* non-crystalline Hf2Si2O5N2, reaction Si-O + H2 → Si-H + H-O of one molecule with one Si-O bond, at one 1.64 Å bond picked for a low transition state, with the attacked Si bonded to 3 O and 1 N, and the leaving O to 1 Si and 2 Hf at angles of 90° and 138° to the bond, with the molecule beside it, before it reacts: r2SCAN+rVV10 (remark: a learned potential made the glass) distance from the attacked Si to the leaving O 1.64 Å, distance from the attacked Si to the molecule's attacking H 3.01 Å, distance from the molecule's attacking H to the transferred H 0.75 Å, distance from the leaving O to the transferred H 2.35 Å
* protonolysis reaction PtF6(g) + HCOOH(g) → Pt(HCOO)F5(g) + HF(g): ωB97X-D3(BJ) Pt-F distance (reacting bond in the first reactant) 1.82 Å, Pt-F Mayer bond order (reacting bond in the first reactant) 0.93, Hirshfeld charge on the Pt in the first reactant 1.05 e, H-O distance (reacting bond in the second reactant) 0.97 Å, H-O Mayer bond order (reacting bond in the second reactant) 0.95
* gaseous WOBr, name: bromooxotungsten: binary-encounter-Bethe (BEB) theory on G0W0 levels//ωB97X-D3(BJ) (remark: not checked against measurements) total electron-impact ionization cross section at 70 eV 11.0 Å², total electron-impact ionization cross section at 100 eV 10.6 Å², total electron-impact ionization cross section at 200 eV 8.31 Å², total electron-impact ionization cross section at 500 eV 4.87 Å², total electron-impact ionization cross section at 1000 eV 2.95 Å²
* polar orthorhombic (Pca21) Hf0.5Zr0.5O2 with La on 6.25% of the cation sites and W on 3.12% of the cation sites, stress-free, one quasi-random Zr15Hf14La2WO64 cell, uniform polarization reversal with oxygen crossing the cation planes, through Pbcm: GGA-PBEsol (remark: not checked against measurements) switching barrier 140.9 meV per formula unit, energy of the reversed state relative to the start, with the dopants left in place 3.5 meV per formula unit, spontaneous polarization (half the charge switched along c) 67.8 μC/cm²
* NbAl3 in I4/mmm, Ir migration by the vacancy mechanism, on Al's site, paired with a vacancy of Al: optB86b-vdW on r2SCAN geometries (remark: not checked against measurements; activation energies built on it missed their lab check) migration barrier (within the (001) plane) 1.71 eV, upper bound on the migration barrier (in all three dimensions) 1.85 eV, top of the highest hop in which the guest moves (above the lowest guest-vacancy pair) 1.71 eV
* α-cristobalite SiO2(101) with a single-silanol surface concentration of 4.9 × 10¹⁴ cm⁻², reaction O-WCl5* + H2O → O-WCl4(OH)* + HCl (co-reactant's ligand exchange; following O-H* + WCl6 → O-WCl5* + HCl; the grafted W is bonded to one O of the surface), 1.63 nm² cell: transition-state theory on HSE06-D3(BJ)//r2SCAN+rVV10 with a ωB97M-V cluster correction (remark: r2SCAN+rVV10 missed its lab check on barriers) log10 of the rate of crossing the barrier in s⁻¹ (from the gas at 1 Torr, per free site, 100 °C) -6.1, log10 of the rate of crossing the barrier in s⁻¹ (from the gas at 1 Torr, per free site, 200 °C) -4.5, log10 of the rate of crossing the barrier in s⁻¹ (from the gas at 1 Torr, per free site, 300 °C) -3.4, log10 of the rate of crossing the barrier in s⁻¹ (from the gas at 1 Torr, per free site, 400 °C) -2.7, log10 of the rate constant of crossing the barrier in s⁻¹ (from the adsorbed state, 100 °C) -4.7, log10 of the rate constant of crossing the barrier in s⁻¹ (from the adsorbed state, 200 °C) -1.1
* Cl-terminated m-HfO2(-111) (9.2 Cl nm⁻²), reaction Hf(CNCH3)2* + 4 Cl* → Hf vacancy + HfCl4(CNCH3)2(g) at a top Hf atom (originally bonded to 4 O and 3 Cl), 1.31 nm² cell: r2SCAN+rVV10 (remark: not checked against measurements; a state may be metastable; includes the strain of a crowded layer; may include a rearrangement of the surface) desorption energy of the etch product 2.19 eV
* amorphous Ga-Zn oxide (Ga:Zn = 5:1), O atom (of those within 4 Å) whose 1s level changes most at an O vacancy (charge 0): LAK with a full core hole on r2SCAN geometries (remark: such values missed their lab check; a learned potential made the glass; some sites include a lasting rearrangement of the glass) shift of the centroid of the O K-edge absorption (relative to the same atom without the defect, mean over the 7 sites where it's bonded to 3 Ga) -0.06 eV, shift of the centroid of the O K-edge absorption (relative to the same atom without the defect, mean over the 3 sites where it's bonded to 3 Ga and 1 Zn) -0.09 eV
* InGaZnO4 in #10, Al_Zn-O_i, with its cations ordered, net spin 0 μB at charge +1 and 1 μB at charge 0, in a metastable form at charge +1: r²SCAN (remark: a lower electronic state was found; one charge is never the lowest (negative U); one vibration describes it poorly; such values missed their lab check) Huang Rhys factor (charge +1, from the geometry of charge 0) 46, effective phonon energy (charge +1, along the +1/0 configuration coordinate) 32 meV, effective phonon energy (charge 0, along the +1/0 configuration coordinate) 31 meV
* conversion of the ring species cyclo[C(CHCHO)CHCHCHCH]* to cyclo[C(CHCH)CHCHCHCH]* with release of O* onto Rh(100): r2SCAN+rVV10//rev-vdW-DF2 (remark: the same calculation in rev-vdW-DF2 missed its lab check) activation barrier from the adsorbed reactant 1.36 eV, energy of the transition state relative to the gas-phase reactant -4.24 eV
* elementary step *AlF + *H → *Al + *HF over Pt(111): harmonic transition-state theory on r2SCAN+rVV10//rev-vdW-DF2 (remark: the same calculation in rev-vdW-DF2 missed its lab check on barriers; no saddle, and the path may rise further) log10 of the forward rate constant in s⁻¹ (200 °C, per site at unit coverages) -13.5, log10 of the forward rate constant in s⁻¹ (300 °C, per site at unit coverages) -8.3, log10 of the forward rate constant in s⁻¹ (400 °C, per site at unit coverages) -4.8, log10 of the backward rate constant in s⁻¹ (300 °C, per site at unit coverages) 13.1
* threefold-coordinated Ga atom with one dangling bond and three As neighbours, near the interface between HfO2 and GaAs(110), 1.0 Å into the GaAs from interface 2, the lower (110) face of GaAs against HfO2, total charge 0, reaction: Ga• + H2O → Ga-OH + H: r2SCAN+rVV10 + transition-state theory with a kT/h prefactor (remark: one path at one site in one model; the released atom ends up bonded, not free; the reactants have a lower arrangement; not checked against measurements) log10 of the zero-point-corrected forward rate per second (at 125 °C) 10.2, log10 of the zero-point-corrected forward rate per second (at 400 °C) 11.5
* elementary step HCOOH(ad) → CHOH(ad) + O(ad) on acac-modified Ru(10-15) (ligand density 1.8 nm⁻²), 1.69 nm² cell, acac: acetylacetonate: harmonic transition-state theory on optB88-vdW//rev-vdW-DF2 (remark: the same calculation in rev-vdW-DF2 missed its lab check on clean surfaces' barriers; the barrier may be far too high, as the path may not begin at the reactant's lowest pose; the barrier may be too low, as DFT didn't follow the whole path) log10 of the forward rate constant in s⁻¹ (200 °C) 4.3, log10 of the forward rate constant in s⁻¹ (300 °C) 5.7, log10 of the forward rate constant in s⁻¹ (400 °C) 6.8, log10 of the backward rate constant in s⁻¹ (300 °C, per site at unit coverages) -0.5
* fluorinated α-Al2O3 (0001) surface with an F coverage of 10.2 nm⁻², reaction Al(dmae)2* + F* + Hdmae(g) → Al(dmae)3* + HF(g) (dmae = 2-dimethylaminoethoxide) at a top Al atom (originally bonded to 3 F and 3 O), in a rebuilt form of the surface, 1.37 nm² cell: ωB97M-V//r2SCAN+rVV10 (remark: not checked against measurements; the surface has many rebuilt forms, and lower ones may exist) reaction energy of the ligand's uptake -0.36 eV
* (0001) face of bare cobalt, ordered monolayer of the thiol C12H26S (R-SH → RS* + ½ H2, R = dodecyl): optB88-vdW on rev-vdW-DF2 geometries (remark: this kind of calculation missed its lab check) packing density with the lowest energy per molecule (out of 3.81, 4.76 and 5.44) 5.44 molecules/nm²
* β-Ga2O3 in C2/m, Ca on Ga's site next to interstitial Ga, charge +1, spin 1/2, on the Ga site with 6 O at a mean 2.00 Å, about C1 symmetry, nucleus: O with 4 Ga at 1.89 to 2.11 Å, 1.89 Å from the atom with the most spin: PBEsol on HSE06 geometries (remark: this charge is never the stable one) isotropic ¹⁷O hyperfine coupling a -72.7 MHz, axial ¹⁷O hyperfine coupling b (A∥ = a + 2b) -8.45 MHz, quadrupole coupling eQVzz/h of ¹⁷O 1.96 MHz, net spin on the atom (in its Voronoi cell) 0.060 electrons
* argutite (GeO2), Nb_Ge-V_Ge, in the lowest form on its migration path: HSE (remark: a rival form or path lies close; not checked against measurements) relaxation volume (charge -3, Fermi level at the valence band top) 15.2 Å³, relaxation volume (charge -3, Fermi level at the conduction band bottom) -10.1 Å³
* amorphous InGaZnO_x (In/Ga/Zn molar ratio 5/1/6), Zn atom (bonded to 5 O; 3.78 Å from the defect) at an O vacancy (charge 0; the missing O was bonded to 3 In; nearest metals In at 1.5 Å, In at 2.2 Å, In at 2.6 Å, In at 3.5 Å and Zn at 3.5 Å): r²SCAN (remark: not checked against measurements; a learned potential made the glass; includes a lasting rearrangement of the glass; with the core hole its sign may differ) initial-state Zn 1s binding-energy shift (relative to its element's mean in the defect-free film) 0.07 eV, initial-state Zn 1s binding-energy shift (relative to the same atom without the defect) -0.02 eV
* Sb in place of one Ti atom 0.6 Å below the Si/Ti-terminated C54-TiSi2(131) surface, axes a < b < c, Sb relaxes off the site: BEEF-vdW on rescaled rev-vdW-DF2 geometries (remark: the same calculation in rev-vdW-DF2 missed its lab check on pure metals) substitution energy (Sb taken from gaseous SbH3 minus 3/2 H2, Ti returned to solid Ti) 0.75 eV, segregation energy (from the like site 4.6 Å deep, negative if this site is favored) -2.61 eV
* gaseous SO2(OH), name: hydroxodioxosulfur: binary-encounter-Bethe (BEB) theory on G0W0 levels//ωB97X-D3(BJ) (remark: this method missed its lab check) peak total electron-impact ionization cross section 7.48 Å²
* wurtzite GaN in #186, In_Ga-O_N, charge +1: r²SCAN (remark: such values missed their lab check) initial-state N 1s binding-energy shift from the perfect crystal (mean over 3 atoms 2.6 Å from the defect's centre) 0.35 eV, initial-state N 1s binding-energy shift from the perfect crystal (one atom 3.0 Å from the defect's centre) 0.60 eV, initial-state N 1s binding-energy shift from the perfect crystal (mean over 4 atoms 3.3 Å from the defect's centre) 0.53 eV, initial-state N 1s binding-energy shift from the perfect crystal (mean over 2 atoms 3.8 Å from the defect's centre) 0.47 eV, initial-state N 1s binding-energy shift from the perfect crystal (mean over 2 atoms 4.0 Å from the defect's centre) 0.43 eV
* a Si dangling bond (backed by one Ge, one O and one Si) near the interface of SiO2 on Si0.5Ge0.5(001) strained to Si, 0.7 Å into the Si0.5Ge0.5 from interface 2, total charge 0, reaction: Si-H + H2O → Si-OH + H2: HSE (remark: one path at one site in one model; the bonds that change differ from those named; an end point may not be fully relaxed; not checked against measurements) energy of the initial state relative to the neutral passivated site alone and H2O in the gas 0.40 eV, energy of the transition state relative to the neutral passivated site alone and H2O in the gas 2.04 eV, energy of the final state relative to the neutral passivated site alone and H2O in the gas 0.56 eV
* amorphous In2O3, In atom (bonded to 6 O; 2.97 Å from the defect) at an O vacancy (charge +2; the missing O was bonded to 3 In; nearest metals In at 2.2 Å, In at 2.4 Å, In at 2.6 Å, In at 3.0 Å and In at 3.4 Å): HSE06 on r2SCAN geometries (remark: such values missed their lab check, which had only other elements; a learned potential made the glass) quadrupole coupling C_Q of ¹¹⁵In -174 MHz
* Mo at the coincidence interface of Rh(111) with two sheets of graphene, one solute atom per 0.81 nm², matched at 13:16 surface cells, rotated by 13.9°, graphene strained by -1.6% and -1.6%: r2SCAN+rVV10 (remark: the same calculation in r2SCAN missed its lab check; an idealized interface, with no sites tried inside the graphene; the host has moments that may be an artifact) Rice-Wang change in the work of separation per solute atom (negative if embrittling) (solute on the graphene fracture surface) 7.10 eV, change in the work of separation per area (solute on the graphene fracture surface) 1.41 J/m²